Calculated properties

Within ωB97M-V/C-PCM//B3LYP-D4, Ge–Si bond cleavage in GeH₂(SiH₃)-SiH₃ (a cluster model of SiGe) by F⁻ in aqueous solution (adduct-free direct pathway, 1 M etchant, 6 added explicit waters) (remark: this method missed its lab check; the change with temperature is unreliable; rough, as its top isn't a saddle; ωB97M-V's barriers for Ge and SiGe are far above those from measured etch rates) is found to have a log₁₀(k_TST/s⁻¹) per bond (80 °C, [etchant] = 1 M) of -13.0.